Simulation summary

crystal, case, theory, remark, E_a (from the adsorbed state) [eV], ΔE_TS vs. isolated reactants [eV], E_a (reverse) [eV]
α-cristobalite SiO2(101) with a surface NH2 density of 4.9 nm⁻², "etch step (*O)2SiF2 + HF(g) → (*O)SiF3 + *OH (HF breaking the Si-O back bond, with a neighbouring group of the surface as the proton's relay; once the site has reacted with 1 HF), 1.63 nm² surface cell", rev-vdW-DF2//r2SCAN+rVV10, "r2SCAN+rVV10 missed its lab check on barriers; the surface is metastable, as it has a lower form", 0.68, 0.05, 0.49